DFT results

Crystal & Case & Theory & Remark & Island binding energy per atom with respect to well-separated adatoms (> 0 if bound) [eV] & Reaction energy for cluster(N) → cluster(N−1) + isolated adatom, all adsorbed [eV] \\
\hline
a 4-atom Mg cluster on bare Si(100), with buckled dimers (p(2×2)) & lowest form found, unreacted with the surface & rev-vdW-DF2 & the same calculation in r2SCAN+rVV10 missed its lab check; may include a change of the surface itself & 0.04 & 0.43 \\